compound	symmetry	method	elastic stiffness constant C44 [GPa]	Poisson's ratio (Hill)	longitudinal wave velocity of the polycrystalline aggregate [km/s]	isotropic aggregate VS [km/s]	Debye temperature from elastic wave velocities [K]
HfTi2Pt4P4	#121	PET-MAD-S 1.6 (machine-learned potential)	48.05	0.371	4.162	1.884	242.4
Zr2TiAu	P42/mmc	PET-MAD-S 1.6 (machine-learned potential)	43.45	0.297	4.523	2.429	299.7